First-principles data

When monoclinic BaGa$_{4}$Se$_{7}$ (BGSe) (Pc) is calculated with r2SCAN and r2SCAN+rVV10, the highest polar longitudinal frequency is 299 cm-1.
When Cu2InAlSe4 (I-42m) is calculated with DFT-r2SCAN, the highest polar longitudinal frequency is 378 cm-1.
When Li2NiGe3O8 (P4332) is calculated with r2SCAN+U and HSE06, the highest polar longitudinal frequency is 729 cm-1.
We ran DFT-r2SCAN on tetragonal AgMgAsO$_{4}$ (I-4) and found that its highest polar longitudinal frequency is 892 cm-1.
We ran DFT-r2SCAN on monoclinic LaMoO$_{4}$F (lanthanum fluoride molybdate) (C2/m) and found that its highest polar longitudinal frequency is 990 cm-1.
We ran r2SCAN and PBEsol+U on tetragonal Ba$_{3}$NiON$_{2}$ (P4/mmm) and found that its highest polar longitudinal frequency is 787 cm-1.
We ran DFT-r2SCAN on cubic Ca$_{3}$NF$_{3}$ (Pm-3m) and found that its highest polar longitudinal frequency is 548 cm-1.
When monoclinic Ti$_{3}$O$_{3}$N$_{2}$ (Cm) is calculated with DFT-r2SCAN, the highest polar longitudinal frequency is 864 cm-1.
We ran r2SCAN+U and HSE06 on YBi2MnO6 (P1) and found that its highest polar longitudinal frequency is 676 cm-1.
When tetragonal TlF (thallium fluoride) (P4/nmm) is calculated with r2SCAN and r2SCAN+rVV10, the highest polar longitudinal frequency is 346 cm-1.
We ran r2SCAN+U and HSE06 on triclinic Cu$_{2}$Co(AsO$_{4}$)$_{2}$ (P-1) and found that its highest polar longitudinal frequency is 927 cm-1.
We ran r2SCAN+U and HSE06 on hexagonal GaVO$_{3}$ (P6$_{3}$/mmc) and found that its highest polar longitudinal frequency is 761 cm-1.
When monoclinic Ag$_{2}$CdSiTe$_{3}$S (Cm) is calculated with r2SCAN and r2SCAN+rVV10, the highest polar longitudinal frequency is 481 cm-1.
When BaNd2PtO5 (P4/mbm) is calculated with DFT-r2SCAN, the highest polar longitudinal frequency is 693 cm-1.
We ran DFT-r2SCAN on trigonal YTiSbO$_{6}$ (P-31c) and found that its highest polar longitudinal frequency is 731 cm-1.
We ran DFT-r2SCAN on YBiO3 (R3c) and found that its highest polar longitudinal frequency is 579 cm-1.